formula, symmetry, case, method, remark, E_form [eV]
NbWTe4 (niobium tungsten telluride), P-3m1, "point defect Vac_W^{0}, pure-element reservoirs, 48-atom supercell", mBEEF, doubtful: it includes the strain energy of another functional's geometry, 2.48
Cs4HClBr2, P2/m, "point defect Vac_H^{0}, pure-element reservoirs, 32-atom supercell", PBEsol, -, 0.62
In5AlAs6 (indium aluminum arsenide), Pm, "point defect Vac_As^{0} (site 3 of 6), pure-element reservoirs, 24-atom supercell", PBEsol, -, 2.26
TaNbC, P3m1, "neutral C vacancy, 27-atom cell, from the pure elements", HSE06, doubtful: it includes the strain energy of another functional's geometry, 3.37
CaMg3Zn8 intermetallic, Cm, "point defect Vac_Zn^{0} (site 3 of 4), pure-element reservoirs, 36-atom supercell", SevenNet-l3i5 (machine-learned potential), -, 0.58
Y2IrGa, P4/mmm, "neutral Y vacancy, 32-atom cell, from the pure elements", r2SCAN, -, 2.68
ScSbSe2Te, P1, "neutral Sc vacancy (next to 3 Se and 3 Te), 40-atom cell, from the pure elements", optB86b-vdW, doubtful: it includes the strain energy of another functional's geometry, 4.84
W3Si5C8, Cm, "neutral W vacancy (site 3 of 3), 32-atom cell, from the pure elements", HSE06, doubtful: it includes the strain energy of another functional's geometry, 1.44